Crystal & Space group & System & Method & Remark & Result \\
\hline
fluorinated β-Ga$_2$O$_3$(010), θ(F) = 11.6 nm⁻² & - & ligand transfer F* + AlCl(CH3)2 → CH3* + AlFCl(CH3), which hands CH3 to a top Ga atom (originally bonded to 3 F and 2 O), 1.37 nm² cell & ωB97M-V//r²SCAN+rVV10 & not checked against measurements; the surface is metastable, as it has a lower form & adsorption energy E$_{ads}$ prior to reaction, with negative values for exothermic adsorption -2.07 eV; ΔE (separated reactants → separated products) -0.95 eV; energy of the adsorbed products relative to the separated reactants, before desorption -2.76 eV; desorption energy of the volatile product 1.81 eV \\
clean W(110) & - & WCl5 adsorbed on a full inhibitor layer of aniline (bound by aniline → C6H6N* + ½ H2; 2.0 per nm²), 1.48 nm² cell & optB88-vdW//r²SCAN+rVV10 & not checked against measurements; the inhibitors move aside, over an unknown barrier & non-dissociative adsorption energy (negative if bound) -3.98 eV \\
diamond cubic Si & Fd-3m & Sn on Si's site next to a vacancy of Si, charge -1, spin 1/2, about C2h symmetry, nucleus: Si with 3 Si at 2.34 to 2.40 Å and 1 Sn at 2.81 Å, 3.8 Å from the atom with the most spin, mean of 2 alike & HSE06 & sensitive to the k-mesh & spin-up minus spin-down electron count in the atom's Voronoi cell -0.044 electrons; l = 0 projected spin population in the atom's PAW sphere -0.007 electrons; p-orbital spin population in the atom's PAW sphere -0.015 electrons; N$_d$↑ − N$_d$↓ in the atom's PAW sphere 0.001 electrons \\
Mo$_3$Al$_8$ & C2/m & jump of one host Mo atom into a neighboring Mo vacancy, 3.33 Å jump with fractional vector -0.19, 0, -0.32, from the 4i Mo site to an equivalent one, cell with β = 101° & r²SCAN & not checked against measurements & saddle-point energy relative to the initial state 3.62 eV \\
bare AlN(10-10) & - & C atom (bonded to H, 2 C and Mg; one of 4 alike) of intact adsorbed MgCp2, coverage 1.08 per nm² & r²SCAN+rVV10 & partly dissociated, with a bond stretched by over 18% & internuclear distance of the carbon-hydrogen bond 1.08 angstrom; min. C-C bond distance 1.40 angstrom; longest C–C bond length 1.43 angstrom; internuclear distance of the carbon-magnesium bond 2.38 angstrom; z − z(top heavy atom of the adsorbate-free surface) 2.9 angstrom \\
vacancy-compensated Sc-doped Hf$_{0.5}$Zr$_{0.5}$O$_2$ (monoclinic, P21/c) with 6.25% Sc on cation sites and 1.56% vacancies on O sites & - & clamped to the polar phase's (111) plane at -2% biaxial strain, in its own lowest orientation, one quasi-random Hf15Zr15Sc2O63 cell & HSE06 on r²SCAN+rVV10 geometries & not checked against measurements; the monoclinic phase is strongly distorted & highest occupied electronic level measured from that of the polar Pca2_1 film, with energies lined up at the anions -0.06 eV; lowest unoccupied level relative to that of the polar Pca21 film, aligned at the anions 0.29 eV \\
the gas-phase dissociative ionization e⁻ + Ru(PhEt)(C4H6) → Ru(C4H6) + PhEt⁺ + 2 e⁻ & - & PhEt: ethylbenzene, ligand: butadiene & B2GP-PLYP-D3(BJ)//ωB97X-D3(BJ) & not checked against measurements & thermodynamic threshold (T = 0 K) 12.23 eV \\
amorphous InGaZnO4 of low density (5.24 g/cm³) & - & O atom (bonded to 1 In, 1 Ga and 1 Zn; 3.89 Å from the defect) at interstitial H (charge +1; as a hydroxyl; nearest metals Zn at 2.5 Å, Zn at 2.6 Å, Zn at 2.6 Å, In at 2.7 Å and In at 3.2 Å) & r²SCAN & not checked against measurements; a learned potential made the glass; includes a lasting rearrangement of the glass; without the cell's charged background, about 0.2 eV higher per unit of positive charge; with the core hole its sign may differ & initial-state O 1s binding energy relative to the average for oxygen in the defect-free film -0.06 eV; initial-state O 1s core-level binding energy shift relative to the same atom in the defect-free structure -0.09 eV \\
ZrO$_2$:Y (Pca2₁, 6.25% cation-site substitution, 1.56% of O sites vacant for charge balance) & - & (001) film at 0% biaxial strain, one quasi-random Zr30Y2O63 cell, uniform polarization reversal through the tetragonal structure & r²SCAN & the same calculation in r2SCAN+rVV10 missed its lab check; real films switch at far lower fields & homogeneous-switching coercive field from the path's steepest slope, forward 7.7 MV/cm; intrinsic coercive field for backward switching, from the steepest slope of the energy path 5.3 MV/cm \\
4H-SiC(11$\bar{2}$0) with H on all other sites & - & reaction SiF4(g) → SiF3* + F* (dissociative adsorption; SiF3 goes to the C atom and F to the Si atom) at two bonded surface atoms (bare Si and bare C), 1.07 nm² cell & r²SCAN+rVV10 & this method missed its lab check on barriers & activation barrier relative to the adsorbed state 0.15 eV; transition state energy with respect to the isolated reactants -0.22 eV; activation energy of the reverse reaction 2.58 eV; energetic span δE, max(E$_j$ − E$_i$) with state j after state i 0.15 eV \\
the fcc Ir(111) / C11b MoSi2(110) junction & - & listed from the bottom up, matched at 3:1 surface cells, strained by up to 2.2%, close-packed rows parallel & LAK + Landauer transport & the same calculation in r2SCAN missed its lab check on sharp joins of pure metals; an idealized interface; sensitive to the cell, as the crystal has few channels & AR 14.9 fΩ m²; R̄ (incident from bottom Ir) 97.4 %; mean electron reflection probability for incidence from the upper MoSi$_2$ 52.7 %; Landauer G/A 0.05025 ×10¹⁵ S/m² \\
gaseous Zn(O2CH)⁻ & - & singlet, rearranged, anion of: (formato)zinc & ωB97X-D3(BJ) & - & zero-point vibrational energy 0.589 eV; smallest harmonic wavenumber 58 cm⁻¹; largest harmonic wavenumber 2799 cm⁻¹ \\
gaseous InCl2I⁻ & - & doublet, anion of: dichloroiodoindium & ωB97X-D3(BJ) & - & harmonic vibrational wavenumber (mode 1 of 6, in increasing order) 62 cm⁻¹; harmonic vibrational wavenumber (mode 2 of 6, in increasing order) 74 cm⁻¹; harmonic vibrational wavenumber (mode 3 of 6, in increasing order) 97 cm⁻¹; harmonic vibrational wavenumber (mode 4 of 6, in increasing order) 178 cm⁻¹; harmonic vibrational wavenumber (mode 5 of 6, in increasing order) 294 cm⁻¹; harmonic vibrational wavenumber (mode 6 of 6, in increasing order) 296 cm⁻¹ \\
Cl-decorated Σ3(111)/[1$\bar{1}$0] coherent twin GB in fcc-Cu & - & substituting for Cu, 3.01 solute atoms per nm² & LAK + Landauer transport & the same calculation in r2SCAN missed its lab check on pure metals' clean boundaries; the solute hardly binds there; the solute's site lies off the boundary plane; may not be converged & solute-induced increase in specific grain boundary resistance 0.492 fΩ m²; AR 0.517 fΩ m²; 1 − T̄ (T̄ = mean electron transmission probability) 36.6 %; Landauer G/A 0.7067 ×10¹⁵ S/m² \\
nonpolar orthorhombic Pbcn polymorph of Hf$_{0.5}$Zr$_{0.5}$O$_2$ at an Si cation fraction of 18.8% & - & stress-free, one quasi-random Hf13Zr13Si6O64 cell & PBEsol & not checked against measurements & shortest cell edge in the pseudocubic setting 4.861 angstrom; intermediate pseudocubic lattice parameter 5.045 angstrom; long-axis lattice parameter of the pseudocubic cell 5.373 angstrom \\
AlMo$_3$ & Pm$\bar{3}$n & Ru$_\text{Mo}$ & LAK + defect scattering theory & not checked against measurements & residual resistivity per atomic percent in the dilute limit 15.7 μΩ cm per at.% \\
a shorted capacitor of polar (Pca21) Hf0.5Zr0.5O2 (001) between W(110) electrodes & - & 8 cation planes thick, ordered alloy, bcc W strained to fit the film, abrupt single-domain model, polarization counted from cubic fluorite, with 1/2 O added and 1/2 H added for each outermost cation at its top interface, polarized away from the top interface & r²SCAN+rVV10 & not checked against measurements & internal electric field along the film normal (positive along the polarization) 1.2 MV/cm \\
P63mc phase of GaN incorporating 1.2×10²¹ Sn atoms per cm³ in place of 2.78% of its Ga atoms & - & periodic array of neutral dopants, at the undoped r2SCAN lattice, no spin-orbit coupling & LAK on r²SCAN geometries & not checked against measurements & cell volume times rms matrix element of the dopant potential between conduction states separated by 0.61 Å⁻¹ and lying 1.21 eV from the band edge 150 eV Å³ \\
H/Ru(0001) (1 ML, fcc hollow) & - & surface Ru atom (bonded to H and 12 Ru; 2.1 Å below the adsorbate-free surface's top heavy atom; one of 3 alike) beside adsorbed atomic Cl, coverage 0.99 per nm² & RPBE ΔSCF on r²SCAN+rVV10 geometries & - & Ru 3d5/2 core-level binding energy relative to E$_F$ (calibrated against one experimental peak) 280.07 eV; Ru 3d5/2 chemical shift referenced to the substrate's own Ru 3d5/2 line 0.08 eV \\
amorphous In-Ga oxide (In:Ga = 1:1) & - & O atom (bonded to 1 In and 2 Ga; 3.58 Å from the defect) at interstitial H (charge +1; as a hydroxyl; nearest metals In at 2.6 Å, In at 2.7 Å, Ga at 2.8 Å, In at 2.8 Å and Ga at 2.9 Å) & HSE06 on r²SCAN geometries & such values missed their lab check; a learned potential made the glass & ¹⁷O quadrupolar coupling constant C_Q 5.83 MHz \\
zinc- and zirconium-codoped wurtzite AlN, with 4.17% and 4.17% of cation sites occupied, respectively & - & stress-free, one quasi-random Al44Zn2Zr2N48 cell & HSE06 & the same calculation in r2SCAN+rVV10 missed its lab check & ε∞ (E ⊥ c) 4.32; electronic contribution-only relative permittivity ε$_∞$,33, 3 ∥ c 4.53 \\
Al$_3$YN$_4$ & Cm & H$_\text{i}$, an ordered alloy, in the growth that favours it most, with chemical potentials relative to the elements of -0.71 eV for H & r²SCAN with HSE06 band edges & a lower state may be missing; not checked against measurements & formation energy (charge +1, Fermi level at VBM) -1.74 eV; formation energy (charge -1, Fermi level at VBM) 4.21 eV; defect formation energy with E$_F$ halfway between the VBM and CBM 0.11 eV \\
monoclinic HfO$_2$ & - & Rh$_\text{Hf}$, net spin 1 μB at charge -2 and 0 μB at charge -3, in a metastable form at charge -3 & HISS & a lower electronic state was found; one vibration describes it poorly; such barriers missed their lab check, and real ones can be far lower & classical electron trapping barrier from configuration-coordinate potential energy curves, defect charge -2 before capture 0.23 eV; Marcus barrier for electron capture in charge state -2 0.16 eV \\
formation of cyclo[C(CH$_2$CH$_3$)CH$_2$CH$_2$CH$_2$CH]* and H* from cyclo[C(CH$_2$CH$_3$)CH$_2$CH$_2$CH$_2$CH$_2$]* on the NiSi(111) facet with Ni/Si termination & - & - & RPBE//rev-vdW-DF2 & not checked against measurements & energy of reaction with all species adsorbed separately -0.22 eV \\
gaseous ZnF2 & - & 10 Pa in 100 Pa of N2 & unimolecular rate theory on r²SCAN-D4//PBE0-D3(BJ) & the same calculation in ωB97M-V missed its lab check on main-group rates & log10 of the upper limit to the total single-step unimolecular decomposition rate in s⁻¹ at 100 °C -57.2; log10 of the upper limit to the total single-step unimolecular decomposition rate in s⁻¹ at 200 °C -42.8; log10 of the upper limit to the total single-step unimolecular decomposition rate in s⁻¹ at 300 °C -33.5; log10 of the upper limit to the total single-step unimolecular decomposition rate in s⁻¹ at 400 °C -27.0 \\
clean Ru(0001) surface versus an a-SiO$_2$ surface with 4.1 OH groups per nm² & - & initial uptake of pentakis(dimethylamido)tantalum after the inhibitor acetylacetone (enol) (100 Pa; a layer with a one-molecule gap in each cell wherever it stays), precursor at 10 Pa & transition-state theory on optB88-vdW//r²SCAN+rVV10 (no better than guessing on published processes) & r2SCAN+rVV10 missed its lab check on sticking probabilities; first steps on ideal surfaces, not a film's selectivity; one patch of a glass that a learned potential made; the slab has a lower form; this approach missed its lab check on selectivity & log10 of the relative uptake rate on Ru(0001) versus SiO$_2$ at 150 °C -1.8; log10 of the relative uptake rate on Ru(0001) versus SiO$_2$ at 250 °C -3.5; log10 of the relative uptake rate on Ru(0001) versus SiO$_2$ at 350 °C -4.6 \\
amorphous Al$_2$O$_3$ surface with an OH density of 7.2 nm⁻² & - & reaction O-[C3H9Si]* + Mo(MeCp)(CO)2(NO) → O-Mo(CO)2(NO)* + [C3H9Si]MeCp (Mo(MeCp)(CO)2(NO) = dicarbonyl(methylcyclopentadienyl)(nitrosyl)molybdenum) at a full inhibitor layer of (dimethylamino)trimethylsilane (bound by SiMe3(NMe2) + H* → SiC3H9* + C2H7N; 2.7 per nm²), less one molecule per cell,, 1.11 nm² cell & r²SCAN+rVV10 & one patch of a glass that a learned potential made; the slab has a lower form & net Bader charge of the reacting O atom at the TS -1.61 e; net Bader charge of the reacting Si atom at the TS 2.90 e; net Bader charge of the reacting Mo atom at the TS 1.68 e; net Bader charge of the reacting C atom at the TS -0.33 e \\
amorphous WO3 with 4.1 OH per nm² (a model of tungsten's native oxide) & - & reaction [C2H3O2]* + HfCl4 → Cl* + [C2H3O2]HfCl3 at a full inhibitor layer of acetic acid (bound by AcOH + OH* → C2H3O2* + H2O; 3.4 per nm²), less one molecule per cell,, 1.46 nm² cell, gas at 10 Pa & transition-state theory on r²SCAN+rVV10 & not checked against measurements; a structure isn't fully relaxed; from a constrained structure, not a true saddle; in the adsorbed product the ligand only bridges to the surface; one patch of a glass that a learned potential made; with estimated vibrations & log10(r$_{net}$ / s⁻¹) per site at 150 °C, competing reactions neglected -2.1; log10(r$_{net}$ / s⁻¹) per site at 250 °C, competing reactions neglected 0.8; log10(r$_{net}$ / s⁻¹) per site at 350 °C, competing reactions neglected 1.4 \\
vacancy-compensated Mn-doped ZrO$_2$ (monoclinic, P21/c) with 9.38% Mn on cation sites and 4.69% vacancies on O sites & - & stress-free, one quasi-random Zr29Mn3O61 cell & r²SCAN+rVV10 & - & mass density ρ 5.605 g/cm³; effective polar phonon frequency 344 cm⁻¹ \\
amorphous SiO$_2$ surface with an OH density of 4.1 nm⁻² & - & Mo(CO)6 adsorbed on a full inhibitor layer of acetic acid (bound by AcOH + OH* → C2H3O2* + H2O; 3.4 per nm²), 1.45 nm² cell & rev-vdW-DF2//r²SCAN+rVV10 & not checked against measurements; one patch of a glass that a learned potential made; the slab has a lower form & non-dissociative adsorption energy (negative if bound) -0.55 eV \\
CHCHC* → CHC* + CH* on Si-terminated tetragonal WSi$_2$(112) & - & - & rev-vdW-DF2 & this method missed its lab check; a much lower path may exist & activation energy from the adsorbed reactant 2.28 eV \\
gaseous Pd(CO) & - & name: carbonylpalladium & binary-encounter-Bethe (BEB) theory on Hartree-Fock orbitals with an ωB97M-V threshold & not checked against measurements; Hartree-Fock's electronic state may differ from DFT's & total ionisation cross section σ$_{ion}$ for 10 eV electrons 0.181 Å²; total ionisation cross section σ$_{ion}$ for 12 eV electrons 0.757 Å²; total ionisation cross section σ$_{ion}$ for 15 eV electrons 1.82 Å²; total ionisation cross section σ$_{ion}$ for 20 eV electrons 3.45 Å²; total ionisation cross section σ$_{ion}$ for 30 eV electrons 5.94 Å²; total ionisation cross section σ$_{ion}$ for 50 eV electrons 8.10 Å² \\